First-principles data

Q: What does HSE06 on r2SCAN geometries give for an O atom (bonded to 1 In and 2 Ga; 3.14 Å from the defect) at interstitial H (charge +1; as a hydroxyl; nearest metals In at 2.6 Å, In at 2.7 Å, Ga at 3.0 Å, Ga at 3.1 Å and Zn at 3.1 Å) in amorphous InGaZnO$_4$ with a low mass density of 5.24 g cm⁻³ (remark: such values missed their lab check; a learned potential made the glass)?
A: The ¹⁷O quadrupole coupling constant (C_Q) is 5.17 MHz.